Computed values

Within DFT-PBEsol, CaCdAs (space group C2/m) is found to have a θ_D^el of 252.2 K. MgGeN2 (space group R-3m) was studied in r2SCAN+D3(BJ), where its electron effective mass m* equals 0.41 mₑ. Within WC, FePt₆Au (space group P4/mmm, #123) is found to have a maximum spin magnetic moment on a single atom of 3.207 μB. TiSHI (space group R3m, #160) was studied in SevenNet-l3i5+D3(BJ) (machine-learned potential) (remark: without LO-TO splitting), where its top zone-centre optical mode equals 1443 1/cm.